With r2SCAN meta-GGA, we obtain for an extra Cd atom in organosilicate glass (SiCOH) with CH2 as a quarter of its bridges (charge 0, mean over cells) (remark: the glass is a bond-switching model; a saddle is unconfirmed) a Bader atomic charge of Cd at the TS of the hop of 0.12 e, a total magnetic moment at the transition state of migration of 0 μ_B, a nearest-neighbour distance of Cd at the migration saddle point of 2.53 Å and a strain energy of the glass at the transition state of migration of 0.49 eV.
With r²SCAN+rVV10, we obtain for one cadmium atom on a free-standing graphene sheet with a single carbon vacancy (at its adsorption site) a Bader charge of Cd of 0.41 e, a local magnetic moment on the Cd atom from Hirshfeld partitioning of 0.67 μ_B, a total magnetisation of 2 μ_B and a shortest Cd–C distance d_min of 2.31 Å.
Calculations on Cd replacing Al at the I1 fault, (0001) plane, in AlN (P6_3mc) (defect charge of -1) with r2SCAN meta-GGA yield a cadmium Bader net charge at the nearest site to the fault plane of 0.96 e, a nearest-neighbor distance of Cd on the site nearest the fault plane of 2.164 Å, a Bader charge on Cd in the bulk-like region far from the fault of 0.97 e and a Cd nearest-neighbour distance far from the fault plane of 2.163 Å.
Calculations on Cd substituting for In at the (110) antiphase boundary in InAs (F-43m) (translated along the interface relative to the ideal geometry, total charge -1) with r2SCAN meta-GGA yield a cadmium Bader net charge at the nearest site to the fault plane of 0.37 e, a nearest-neighbor distance of Cd on the site nearest the fault plane of 2.631 Å, a Bader charge on Cd in the bulk-like region far from the fault of 0.56 e and a Cd nearest-neighbour distance far from the fault plane of 2.636 Å.
With r2SCAN meta-GGA, we obtain for Cd on Ga's site at the prismatic stacking fault on (11-20) in GaN (P63mc) (with a shift of 1/2[1-101], charge -1) a cadmium Bader net charge at the nearest site to the fault plane of 1.00 e, a nearest-neighbor distance of Cd on the site nearest the fault plane of 2.121 Å, a Bader charge on Cd in the bulk-like region far from the fault of 1.01 e and a Cd nearest-neighbour distance far from the fault plane of 2.182 Å.
Calculations on Cd_Nb at the (112) CTB in Nb (Im-3m) (after a lateral shift from the ideal structure) with r2SCAN meta-GGA yield a cadmium Bader net charge at the nearest site to the fault plane of -0.78 e, a nearest-neighbor distance of Cd on the site nearest the fault plane of 2.895 Å, a Bader charge on Cd in the bulk-like region far from the fault of -0.80 e, a Cd nearest-neighbour distance far from the fault plane of 2.939 Å and a ΔV_rel at a site remote from the fault plane of 1.7 Å3.
Calculations on a single Cd impurity atom in fluorosilicate glass (FSG) (SiOF) with 7% F (charge state q = 0, lowest-energy site per supercell, averaged over supercells) with r2SCAN meta-GGA (remark: the glass is a bond-switching model) yield a Bader charge of Cd of 0.13 e and a total magnetisation of 0 μ_B.
With r²SCAN+rVV10, we obtain for isolated cadmium atom on a free-standing hexagonal BN monolayer with a quadruple vacancy, formed by removing one B atom and the three atoms bonded to it (at its adsorption site) a Bader charge of Cd of 0.04 e, a local magnetic moment on the Cd atom from Hirshfeld partitioning of 0.00 μ_B, a total magnetisation of 0 μ_B and a shortest Cd–B distance d_min of 3.47 Å.
Calculations on Cd_Ta at the (112) CTB in Ta (Im-3m) (after a lateral shift from the ideal structure) with r2SCAN meta-GGA yield a cadmium Bader net charge at the nearest site to the fault plane of -0.69 e, a nearest-neighbor distance of Cd on the site nearest the fault plane of 2.902 Å, a Bader charge on Cd in the bulk-like region far from the fault of -0.72 e, a Cd nearest-neighbour distance far from the fault plane of 2.939 Å and a ΔV_rel at a site remote from the fault plane of 1.6 Å3.
With r2SCAN meta-GGA, we obtain for an interstitial metal atom, Cd, in a-SiN:H with hydrogen concentration of 20 at.% (charge state q = +2, lowest-energy site per supercell, averaged over supercells) (remark: the glass is a bond-switching model) a Bader charge of Cd of 1.21 e and a total magnetisation of 0 μ_B.